Calculated properties

formula; space group; functional; remark; result
Zn2SnCdTe4; C2/m; BLYP; doubtful: it includes the strain energy of another functional's geometry; heat of formation -0.16 eV/atom
Cu3HgO2; P2; DFT (PBEsol); -; mean atomic volume 14.5 Å3/atom
Sn2ZrSiO8; Cmm2; DFT (PBEsol); -; electron band mass 0.34 m_e
In2ZnAg; Amm2; DFT (PBEsol); without LO-TO splitting; maximum zone-center phonon frequency (no LO-TO splitting) 173 cm⁻¹